Calculated properties

the reaction PhEt* + O* → cyclo[C(CHCH3)CHCHCHCHCH]* + OH* on Mo(110), PhEt: ethylbenzene / optB88-vdW//rev-vdW-DF2 (remark: not checked against measurements) / reaction energy with each species adsorbed separately 0.53 eV
AlH(CH3)2Br* + TiBr3* -> Ti(CH3)Br3* + AlH(CH3)Br* on γ-TiAl(110) with Al termination / optB88-vdW//rev-vdW-DF2 (remark: this method puts whole depositions too far uphill; a bond is so stretched that an adsorbate may be little more than its pieces) / reaction energy with each species adsorbed separately -0.38 eV